First-principles data

compound & space group & system & method & ionization energy [eV] \\
\hline
BiMg$_{2}$O$_{2}$(PO$_{4}$) & Cmcm, No. 63 & (010) facet, outermost layer half a layer of O, subsurface BiMg$_{2}$, from the bulk band edges & r2SCAN meta-GGA & 5.2 \\
cadmium silicon phosphide & I$\bar{4}$2d, No. 122 & (110) facet, outermost layer P, subsurface CdSi, from the bulk band edges & r2SCAN meta-GGA & 5.6 \\
half-Heusler TiPtGe & F$\bar{4}$3m, No. 216 & (100) facet, outermost layer TiGe, subsurface Pt, from the bulk band edges & HSE06 hybrid DFT & 4.7 \\
MgH2Se2O8 & P21/c & (001) surface, ending in half a plane of Mg over O, from the bulk band edges & HSE06 hybrid DFT & 10.1 \\